crystal & case & functional & remark & result \\
\hline
CH2NHC adsorbed on Ru(10-11) & - & rev-vdW-DF2 & - & net Bader charge on the adsorbate -0.68 e; work function change on adsorption (one adsorbate per 0.93 nm²) -0.69 eV; highest harmonic wavenumber of the adsorbate 3349 cm-1 \\
O_ad on free-standing puckered single-layer GeSe & - & hybrid DFT (HSE06) & the same atoms are lower as another defect; such sites, shapes and spins missed their lab check & distance from the O atom to its nearest neighbour, Ge (charge -2) 1.81 Å; height of the O atom above the sheet's outer atomic plane (charge -2) 0.99 Å; Bader charge of the O atom (charge -2) -1.31 e \\
an antiparallel bilayer of PtSe2 midway between AbC AcB and AbC BaC stacking & under a vertical pressure of 2 GPa, sites lettered from the bottom, anions in capitals & DFT (LDA) & not checked against measurements & energy (enthalpy) relative to AbC AcB stacking 56.39 meV per unit cell; interlayer spacing between the facing atomic planes 2.610 Å \\
amorphous In-Ga-Zn oxide (In:Ga:Zn = 2:1:1) & In atom (bonded to 5 O at 2.11 to 2.19 Å), defect-free, quenched sample 3 & r²SCAN with semicore states & such values missed their lab check, which had only other elements; a learned potential made the glass & quadrupole coupling C_Q of ¹¹⁵In 286 MHz \\
amorphous In-Ga-Zn oxide (In:Ga:Zn = 1:3:2) & In atom (neighbours O at 2.03, 2.16, 2.28 and 2.40 Å; nearest metal Ga at 3.04 Å; 1.73 Å from the defect) with the most spin in its sphere at an O vacancy holding one H (charge 0; as H on metal; the missing O was bonded to 2 In and 1 Ga; nearest metals In at 1.7 Å, In at 2.0 Å, Ga at 2.2 Å, Zn at 3.4 Å and Zn at 3.5 Å) & LAK on r²SCAN geometries & a learned potential made the glass; this form is never the stable one in HSE06 & net s spin on the atom (in its PAW sphere) 0.156 electrons; net p spin on the atom (in its PAW sphere) 0.097 electrons; net d spin on the atom (in its PAW sphere) -0.001 electrons \\
surface decomposition of SiClCH3* to SiCH3* + Cl* on the Si termination of TiSi2(111) in the C54 phase & - & harmonic transition-state theory on r²SCAN+rVV10//rev-vdW-DF2 & the same calculation in rev-vdW-DF2 missed its lab check on barriers & log10 of the forward rate constant in s⁻¹ (200 °C) 7.4; log10 of the forward rate constant in s⁻¹ (300 °C) 8.4; log10 of the forward rate constant in s⁻¹ (400 °C) 9.1; log10 of the backward rate constant in s⁻¹ (300 °C, per site at unit coverages) 9.7 \\
interstitial Sn atom in sp²-bonded a-BN & charge +1, mean over cells' lowest sites & DFT (r2SCAN) & this method missed its lab check; the glass is a bond-switching model; charge or spin leaves the guest in some cells & distance from Sn to its nearest atom 2.13 Å \\
Hf on W's site in amorphous W2N & mean over sites & PBEsol on r²SCAN geometries & not checked against measurements; a learned potential made the glass; some hops don't start from their lowest state; sites were chosen for an easy hop of the host's atom & barrier to hop into a neighbouring W vacancy 0.83 eV \\
tetragonal (P42/nmc) phase of HfO$_2$ doped with Gd on 6.25% of cation sites, with 1.56% of the O sites vacant for charge compensation & clamped to the polar phase's (001) plane at -2% biaxial strain, in its own lowest orientation, one quasi-random Hf30Gd2O63 cell & DFT (r2SCAN) & not checked against measurements & shortest edge of the pseudocubic cell 4.948 Å; middle edge of the pseudocubic cell 5.138 Å; longest edge of the pseudocubic cell 5.162 Å \\
amorphous InGaZnO4 (cooled at 270 K/ps) & Ga atom (bonded to 5 O at 1.88 to 1.99 Å), defect-free, quenched sample 4 & HSE06 on r²SCAN geometries & such values missed their lab check; a learned potential made the glass & quadrupole coupling C_Q of ⁷¹Ga 9.5 MHz \\
gas-phase dissociative electron attachment e⁻ + Rh(MeCp)(C2H4)2 → Rh(C2H4)2⁻ + MeCp & - & r²SCAN-D4//ωB97X-D3(BJ) & not checked against measurements & thermochemical threshold energy at 0 K 2.24 eV \\
β-Si$_3$N$_4$(0001) with 6.0 NH$_2$/nm² and 6.0 NH/nm² & band of the symmetric N-C stretch of CH3 bonded to N (mixed with the rock of CH3 bonded to N; one mode per cell) at the reacting site after the step N-H* + SiMe3(NMe2) → N-SiMe2(NMe2)* + CH4, 1.5 nm² cell & r²SCAN+rVV10 & the product may have lower forms & mean length of the stretching bonds 1.453 Å; Cartesian force constant between the bond's two atoms (along the bond) 20.5 eV/Å²; share of the named motion in the band 42 % \\
gas-phase dissociation tBuBr → CH3CBrCH3 + CH3 & parent molecule: tert-butyl bromide & PBE0-D3(BJ)//ωB97X-D3(BJ) & not checked against measurements & bond dissociation energy at 0 K 3.54 eV \\
Co-doped antipolar orthorhombic Pbca Hf$_{0.5}$Zr$_{0.5}$O$_2$ with 6.25% Co on the cation sites and 3.12% charge-compensating O vacancies on the O sites & stress-free, one quasi-random Hf15Zr15Co2O62 cell & DFT (PBEsol) & not checked against measurements & energy relative to the polar Pca21 phase -11.6 meV per formula unit \\
non-crystalline In–Ga–Zn oxide with [In]:[Ga]:[Zn] = 3:1:2 & O atom (bonded to 4 In; 2.81 Å from the defect) at an O vacancy (charge +2; the missing O was bonded to 3 In and 1 Zn; nearest metals In at 2.4 Å, In at 2.5 Å, In at 2.6 Å, Zn at 2.8 Å and In at 3.5 Å) & HSE06 on r²SCAN geometries & such values missed their lab check; a learned potential made the glass & quadrupole coupling C_Q of ¹⁷O 3.10 MHz \\
free-standing monolayer 1H-WSe2 with two neighbouring empty Se columns & in a periodic sheet of 77 atoms & r²SCAN+rVV10 & - & highest filled level relative to the vacuum -5.37 eV; lowest empty level relative to the vacuum -4.51 eV \\
Si dangling bond (backed by two O and one Ge) near the interface of SiO2 on Ge(001) & 1.1 Å into the amorphous SiO2 from interface 2, total charge 0, reaction: Si• + H2O → Si-OH + H & r²SCAN + harmonic transition-state theory & one path at one site in one model; the released atom ends up bonded, not free; more than one step, with one saddle converged; only H's modes are counted; no tunnelling; not checked against measurements & kinetic isotope effect on the reverse rate, hydrogen over deuterium (at 125 °C) 2.7; kinetic isotope effect on the reverse rate, hydrogen over deuterium (at 400 °C) 1.9 \\
Al at the Σ13 (510)[001] symmetric tilt grain boundary in bcc Mo & substituting on the most compressed Mo site, one solute atom per 0.76 nm² & DFT (r2SCAN) & this method missed its lab check & segregation energy from a substitutional site in bulk Mo (negative if bound) -0.21 eV \\
bond scission of adsorbed CH$_3$CCHC that gives CH$_2$CCHC* and H* on cobalt (0001) & - & r²SCAN+rVV10//rev-vdW-DF2 & not checked against measurements & reaction energy (each species adsorbed separately) 0.05 eV \\
Rb–Rb pair (neutral atoms, isolated) & lowest electronic state found, head-on collision, by centre-of-mass energy & scalar-relativistic PBE0 & not checked against measurements & distance of closest approach (at 1000 eV) 0.630 Å; distance of closest approach (at 3000 eV) 0.4469 Å \\
amorphous In-Ga-Zn oxide (In:Ga:Zn = 1:1:4) & O atom (of a hydroxyl; neighbours Zn at 1.99 Å (which has 4 O), Zn at 2.03 Å (5 O); H at 0.969 Å; 0.97 Å from the defect) at interstitial H (charge -1; as a hydroxyl; nearest metals Zn at 2.4 Å, Zn at 2.4 Å, Ga at 3.1 Å, In at 3.4 Å and Ga at 3.4 Å) & HSE06 on r²SCAN geometries & such values missed their lab check; a learned potential made the glass; metals trap two of the electrons, and in HSE06 such forms are almost never as stable as charge +1; the sign means little, as η is near 1 & quadrupole coupling C_Q of ¹⁷O 6.84 MHz; field-gradient asymmetry η 0.90 \\
(101) surface of α-cristobalite SiO$_2$ with a single-silanol density of 4.9 nm⁻² & C atom (in C7H11Ru; bonded to 3 H and C; one of 2 alike) of the adsorbed product of the step O-H* + Ru(EtCp)(dmpd) → O-Ru(dmpd)* + EtCpH (dmpd = 2,4-dimethylpentadienyl), coverage 0.61 per nm² & HSE06 ΔSCF on r²SCAN+rVV10 geometries & not checked against measurements; the product may have lower forms & core-level C 1s binding-energy shift (relative to C bonded to 3 H and C in gaseous Ru(EtCp)(dmpd), 1.52 Å from its heavy neighbour) 0.33 eV \\
the gas-phase dissociative ionization e⁻ + TaHCl3 → TaCl3⁺ + H + 2 e⁻ & - & ωB97M-V//ωB97X-D3(BJ) & not checked against measurements & thermochemical threshold energy at 0 K 10.48 eV \\
wet-chemical scission of the organosilicate low-k model compound Si(OSiH$_3$)$_3$–CH$_3$ at its Si–C bond by OH⁻ plus N(CH$_3$)$_4$⁺ in aqueous medium & 3 further explicit waters, etchant at 1 mol/L, its parts already together, associative path & PBE0-D3(BJ)/SMD//B3LYP-D4 & this method missed its lab check; the change with temperature is unreliable & log10 of the Eyring rate per bond in s⁻¹ (80 °C, 1 mol/L of preassociated etchant) -8.5 \\
slab model of the tetragonal Hf$_{0.5}$Zr$_{0.5}$O$_2$ (110) surface (P42/nmc, free-standing, 4 cation layers) & indexed on a 3.6 × 3.6 × 5.2 Å cell, Hf and Zr in alternate planes, with 2 × (O replaced by 2 F) on each face per 26 Å² cell & r²SCAN+rVV10 & not checked against measurements; the film left that phase as it relaxed, and what it became depends on the search & excess stress per face along the cell's 5.06 Å edge (positive if tensile) -3.86 N/m; excess stress per face perpendicular to the cell's 5.06 Å edge (positive if tensile) -5.65 N/m; magnitude of the shear excess stress per face along the cell's 5.06 Å edge 0.00 N/m \\
bare Cu(111) & reaction RuO4 → RuO4* (between the inhibitors) at a full inhibitor layer of butylphosphonic acid (bound by BuPO3H2 → PC4H10O3* + ½ H2; 5.4 per nm²), less one molecule per cell,, 1.48 nm² cell, gas at 10 Pa & transition-state theory on rev-vdW-DF2//r²SCAN+rVV10 & not checked against measurements; from a constrained structure, not a true saddle; the adsorbed precursor is ionized, so this holds only at about one per cell; the inhibitors move aside, over an unknown barrier; the reference layer relaxed to a lower form; the top may be a constrained point on the way into the layer; with estimated vibrations & log10 of the net rate per site in s⁻¹, ignoring competing reactions (150 °C) -3.6; log10 of the net rate per site in s⁻¹, ignoring competing reactions (250 °C) -4.1; log10 of the net rate per site in s⁻¹, ignoring competing reactions (350 °C) -5.4 \\
m-HfO$_2$(010) with TiN(001) top and bottom electrodes and 3.7 additional O atoms per nm² & O atom (bonded to 1 H at 0.97 Å, 1 Ti at 2.05 Å and 1 Hf at 2.06 Å; bonded to the added H; 2.0 Å into the monoclinic HfO2(010) from the electrode's outer plane) at interstitial H (2.2 Å into the monoclinic HfO2(010) from the electrode's outer plane) in a stack & DFT (r2SCAN) & one small model of the interface & Bader charge of O (ground state) -1.28 e; gain of electrons on the atom with a core hole (in the bands within about 1 eV of the Fermi level) 0.00 \\
rupture of the Si–N linkage upon OH⁻ attack on Si(NH$_2$)(OH)$_2$–NHSiH$_3$ (a molecular model of silicon nitride) in aqueous media & 3 further explicit waters, etchant at 1 mol/L, associative path & ωB97M-V/SMD//B3LYP-D4 & this method missed its lab check & Gibbs energy of the third intermediate relative to the separated reactants (adduct, 25 °C) -6.1 kJ/mol; Gibbs energy of the fourth intermediate relative to the separated reactants (adduct, 25 °C) 40.4 kJ/mol; Gibbs energy of the product complex relative to the separated reactants (25 °C) -30.1 kJ/mol \\
Cu$_2$O(100) slab with 5.6 bridge-bonded OH per nm² (native Cu oxide model) & reaction O-H* + MoCl5 → O-MoCl4* + HCl at a full inhibitor layer of ethanol (bound by EtOH + OH* → C2H5O* + H2O; 5.6 per nm²), less one molecule per cell,, 1.43 nm² cell & r²SCAN+rVV10 & an unconfirmed saddle & reacting H-Cl distance at the transition state 1.32 Å; reacting Mo-O distance at the transition state 1.96 Å; reacting O-H distance at the transition state 1.84 Å; reacting Mo-Cl distance at the transition state 2.73 Å \\
N_O defect in a-In-Ga-O (In/Ga = 1/5) & at an O site originally bonded to Ga at 1.89 Å, Ga at 1.93 Å, Ga at 2.06 Å, Ga at 2.28 Å, Fermi level at the conduction band minimum, against ½N2 and ½O2 & DFT (r2SCAN) & a learned potential made the glass; not checked against measurements, and a related check on crystals missed; one site in one model; includes a lasting rearrangement of the glass & formation energy (charge +1) 6.36 eV \\
amorphous HfO$_2$ with 6.7 OH groups/nm² & C atom (bonded to 3 H and Al; 0.3 Å below the adsorbate-free surface's top heavy atom) of intact adsorbed AlMe2(OiPr), coverage 0.84 per nm² & r²SCAN+rVV10 & one small patch, and a learned potential made the glass & shortest bond length C-H 1.09 Å; longest bond length C-H 1.10 Å; bond length C-Al 1.96 Å \\
amorphous In-Ga-Zn oxide (In:Ga:Zn = 1:3:6) & O atom (bonded to 1 Ga and 3 Zn; 3.42 Å from the defect) at an O vacancy holding two H (charge 0; as two H on metals; the missing O was bonded to 1 Ga and 3 Zn; nearest metals Ga at 1.9 Å, Zn at 2.0 Å, Zn at 2.0 Å, Zn at 2.3 Å and Ga at 3.4 Å) & HSE06 on r²SCAN geometries & such values missed their lab check; a learned potential made the glass & quadrupole coupling C_Q of ¹⁷O 2.47 MHz \\